Computed values

r2SCAN meta-GGA predicts that orthorhombic CsBrF4 in Immm has a percent change of axes for 1 percent of volume (a) of 0.56, a percent change of axes for 1 percent of volume (b) of 0.38 and a percent change of axes for 1 percent of volume (c) of 0.05. r2SCAN meta-GGA predicts that hexagonal InCa3Na3P4 in P63mc has a percent change of axes for 1 percent of volume (a) of 0.34 and a percent change of axes for 1 percent of volume (c) of 0.32. r2SCAN meta-GGA predicts that Mo3B2 in P4/mbm has a percent change of axes for 1 percent of volume (a) of 0.33 and a percent change of axes for 1 percent of volume (c) of 0.34. r2SCAN+U predicts that monoclinic Ni4ZnO5 in C2/m has a percent change of axes for 1 percent of volume (a) of 0.33, a percent change of axes for 1 percent of volume (b) of 0.33 and a percent change of axes for 1 percent of volume (c) of 0.34. r2SCAN meta-GGA predicts that tetragonal RhMg2 in I4/mmm has a percent change of axes for 1 percent of volume (a) of 0.07 and a percent change of axes for 1 percent of volume (c) of 0.86. r2SCAN meta-GGA gives monoclinic SrO2 in C2/c a percent change of axes for 1 percent of volume (a) of 0.00, a percent change of axes for 1 percent of volume (b) of 0.58 and a percent change of axes for 1 percent of volume (c) of 0.19. r2SCAN meta-GGA gives tetragonal HgCu2O4 in I41/amd a percent change of axes for 1 percent of volume (a) of 0.14 and a percent change of axes for 1 percent of volume (c) of 0.72. r2SCAN meta-GGA gives Na6CoS4 in P63mc a percent change of axes for 1 percent of volume (a) of 0.30 and a percent change of axes for 1 percent of volume (c) of 0.41. r2SCAN meta-GGA gives dugganite-type V2Zn3Pb3TeO14 a percent change of axes for 1 percent of volume (a) of 0.42 and a percent change of axes for 1 percent of volume (c) of 0.15. r2SCAN meta-GGA gives orthorhombic CuY2O4 in Cmce a percent change of axes for 1 percent of volume (a) of 0.46, a percent change of axes for 1 percent of volume (b) of 0.27 and a percent change of axes for 1 percent of volume (c) of 0.27. r2SCAN meta-GGA gives tetragonal Ir2BaB2 in I4/mmm a percent change of axes for 1 percent of volume (a) of 0.19 and a percent change of axes for 1 percent of volume (c) of 0.62. r2SCAN meta-GGA gives monoclinic ordered Ga0.125Al0.875N in Cm a percent change of axes for 1 percent of volume (a) of 0.36, a percent change of axes for 1 percent of volume (b) of 0.33 and a percent change of axes for 1 percent of volume (c) of 0.33. r2SCAN meta-GGA predicts that orthorhombic Ti2MgO5 in Cmc21 has a percent change of axes for 1 percent of volume (a) of 0.19, a percent change of axes for 1 percent of volume (b) of 0.43 and a percent change of axes for 1 percent of volume (c) of 0.38. r2SCAN+rVV10 gives Bi(HSeO3)(SeO3) in Cc a percent change of axes for 1 percent of volume (a) of 0.14, a percent change of axes for 1 percent of volume (b) of 0.47 and a percent change of axes for 1 percent of volume (c) of 0.39. r2SCAN meta-GGA gives monoclinic CaP2N4 in Cc a percent change of axes for 1 percent of volume (a) of 0.49, a percent change of axes for 1 percent of volume (b) of 0.50 and a percent change of axes for 1 percent of volume (c) of 0.28. r2SCAN meta-GGA gives rhombohedral Zr5C4N in R-3m a percent change of axes for 1 percent of volume (a) of 0.33 and a percent change of axes for 1 percent of volume (c) of 0.33.